Task: estimate the r2SCAN result for KNi₂P₂ (#139).
Answer: mean atomic volume 18.5 A^3/atom